{"compound": "Cu3Au(111) deposited on Y2Si2O7(111)", "method": "r2SCAN+rVV10", "metal–substrate distance [Å]": 1.17}
{"compound": "Ca(001) on Sc2O3(110) (bixbyite structure)", "method": "r2SCAN+rVV10", "metal–substrate distance [Å]": 1.74}
{"compound": "Sn(100) deposited on LiNbO3(11−20)", "method": "r2SCAN+rVV10", "metal–substrate distance [Å]": 2.31}
{"compound": "Mo(110) deposited on Zr-terminated CaZrO3(010)", "method": "r2SCAN+rVV10", "metal–substrate distance [Å]": 1.59}
{"compound": "Pt(111) deposited on TiO2-terminated SrTiO3(001)", "method": "r2SCAN+rVV10", "metal–substrate distance [Å]": 2.24}
{"compound": "RuAl(110) on LaScO3(100) (orthorhombic perovskite structure)", "method": "r2SCAN+rVV10", "metal–substrate distance [Å]": 1.44}
{"compound": "Ir(111) deposited on Bi2O3(010)", "method": "r2SCAN+rVV10", "metal–substrate distance [Å]": 2.10}
{"compound": "Ni(111) on Ga2O3(010) (β-gallia structure)", "method": "r2SCAN+rVV10", "metal–substrate distance [Å]": 1.79}
{"compound": "Ru(0001) deposited on Sr-terminated SrSnO3(010)", "method": "r2SCAN+rVV10", "metal–substrate distance [Å]": 2.42}
{"compound": "Au(001) deposited on MgF2(110)", "method": "r2SCAN+rVV10", "metal–substrate distance [Å]": 2.20}
{"compound": "CuZn(110) on MgO(001) (rock salt structure)", "method": "r2SCAN+rVV10", "metal–substrate distance [Å]": 2.70}
{"compound": "Pb(111) on ZrO2-ended BaZrO3(001) (cubic perovskite structure)", "method": "r2SCAN+rVV10", "metal–substrate distance [Å]": 2.94}
{"compound": "Rh(111) on Al2O3(11−20) (corundum structure)", "method": "r2SCAN+rVV10", "metal–substrate distance [Å]": 1.95}
{"compound": "Tl(0001) deposited on LiNbO3(11−20)", "method": "r2SCAN+rVV10", "metal–substrate distance [Å]": 2.50}
{"compound": "Cu(111) deposited on anatase-structured TiO2(001)", "method": "r2SCAN+rVV10", "metal–substrate distance [Å]": 1.49}
{"compound": "Os(0001) deposited on MgO(001)", "method": "r2SCAN+rVV10", "metal–substrate distance [Å]": 3.01}